Task: estimate the r2SCAN on HSE06 geometries result for the complex formed by magnesium substituting for zinc and a vacant zinc site in monoclinic InGaZnO4 (P2/m, monoclinic) (Ga and Zn ordered in rows, charge -1, spin 1/2, about C1 symmetry, nucleus: In with 6 O at 2.09 to 2.24 Å, 4.73 Å from the atom with the most spin) (remark: this charge is never the stable one).
Answer: quadrupole coupling eQVzz/h of ¹¹⁵In -190 MHz and net spin on the atom (in its Voronoi cell) 0.000 electrons

Task: estimate the r2SCAN+rVV10 result for VOCl3 adsorbed on α-cristobalite SiO2(101) with 4.9 single silanols per nm² (coverage 0.61 per nm², intact).
Answer: net Bader charge on the adsorbate -0.05 e and vacuum level shift on adsorption 0.19 eV

Task: estimate the transition-state theory with Eckart tunneling on CCSD(T)//ωB97X-D3(BJ) result for the silyl-transfer reaction MoO2F2 + Si2H6 → MoO2(SiH3)F + SiH3F in the gas phase (remark: not checked against measurements; its basis overbinds saddles with such heavy atoms, so the barrier is probably too low).
Answer: log10 of the rate constant in cm³ molecule⁻¹ s⁻¹ (100 °C, high-pressure limit) -32.3, log10 of the rate constant in cm³ molecule⁻¹ s⁻¹ (200 °C, high-pressure limit) -28.5, log10 of the rate constant in cm³ molecule⁻¹ s⁻¹ (300 °C, high-pressure limit) -26.0 and log10 of the rate constant in cm³ molecule⁻¹ s⁻¹ (400 °C, high-pressure limit) -24.3

Q: What does B2GP-PLYP-D3(BJ)//ωB97X-D3(BJ) give for the gas-phase dissociation Zr(SiMe3)Cl3 → ZrCl3 + SiMe3 (remark: not checked against measurements)?
A: The bond dissociation energy at 0 K is 2.53 eV.

Q: What does rev-vdW-DF2 give for the reaction AlH(EtCp)* → Al(EtCp)* + H* on Al/Ir-terminated IrAl(110) (remark: this method missed its lab check; DFT didn't follow the whole path)?
A: The activation barrier from the adsorbed reactant is 0.65 eV.

Q: What does DFT-PBEsol give for rutile-phase TiO2 doped substitutionally with 1 Al in place of Ti and interstitially with 1 H per 8 formula units (energetically preferred among sampled configurations, (110) thin film coherent with IrO2, P1 structure, axes a ≤ b of the rutile parent cell) (remark: the same calculation in r2SCAN+rVV10 missed its lab check; the cell is polar, so this may be a frozen ferroelectric's response; r2SCAN+rVV10 missed a lab check of how strain shifts anatase's soft mode; undoped rutile TiO2 comes out much too soft)?
A: The soft-mode frequency along a is 140 cm-1, the soft-mode frequency along b is 80 cm-1, the soft-mode frequency along c is 108 cm-1, the soft-mode share of the ionic permittivity along a is 0.18, the soft-mode share of the ionic permittivity along b is 0.17 and the soft-mode share of the ionic permittivity along c is 0.14.

Task: estimate the HSE06-D3(BJ)//r2SCAN+rVV10 result for the reaction O-H* + Ru(chd)(CO)3 → O-Ru(CO)3(chd·H)* (Ru(chd)(CO)3 = tricarbonyl(1,3-cyclohexadiene)ruthenium) on Cu2O(100) with 5.6 bridging OH per nm² (a model of copper's native oxide) (1.43 nm² cell) (remark: not checked against measurements).
Answer: reaction energy (from the separated reactants to the adsorbed products) 0.21 eV

Task: estimate the rev-vdW-DF2 result for the cyclo[C(CHC)CH(O)CHCCHCH] surface species on ruthenium (10-11).
Answer: net Bader charge on the adsorbate -1.58 e, work function change on adsorption (one adsorbate per 0.93 nm²) -0.61 eV and highest harmonic wavenumber of the adsorbate 3014 cm-1

Q: What does rev-vdW-DF2 with HSE06 band edges give for an interstitial chromium atom in wurtzite ZnO (using elemental reference phases for the atomic chemical potentials) (remark: a lower state may be missing; an unsure finite-size correction; not checked against measurements)?
A: The formation energy with Fermi level in mid gap is 0.52 eV and the most stable charge with Fermi level in mid gap is 3 e.

Q: What does harmonic transition-state theory on rev-vdW-DF2 give for the reaction BOCH(CH2N(CH3)2)(CH3)* → dmap* + B* on Ni(111) (dmap: 1-dimethylamino-2-propoxide) (remark: this method missed its lab check on barriers)?
A: The log10 of the forward rate constant in s⁻¹ (200 °C) is -11.8, the log10 of the forward rate constant in s⁻¹ (300 °C) is -7.5, the log10 of the forward rate constant in s⁻¹ (400 °C) is -4.5 and the log10 of the backward rate constant in s⁻¹ (300 °C, per site at unit coverages) is 4.5.

Task: estimate the LAK on r2SCAN geometries result for an O atom (of a hydroxyl; neighbours In at 2.11 Å (which has 5 O), In at 2.12 Å (6 O); H at 0.989 Å; 0.99 Å from the defect) at interstitial H (charge -1; as a hydroxyl; nearest metals Ga at 2.6 Å, In at 2.6 Å, In at 2.6 Å, In at 2.7 Å and In at 3.2 Å) in amorphous In-Ga oxide (In:Ga = 1:1) (remark: such values missed their lab check; a learned potential made the glass; it may ionize in a larger cell; metals trap two of the electrons, and in HSE06 such forms are almost never as stable as charge +1; the sign means little, as η is near 1).
Answer: quadrupole coupling C_Q of ¹⁷O -4.42 MHz and field-gradient asymmetry η 0.86

Q: What does PBEsol on rescaled r2SCAN geometries give for a freestanding 1.17-nm-thick (010)-oriented thin film of orthorhombic NiSi (Pnma, orthorhombic) (7 atomic layers thick, top surface covered by an ordered nitrogen overlayer at 3.5 atoms nm⁻²)?
A: The density of states at the Fermi level (per atom of the conductor) is 0.273 states/(eV atom).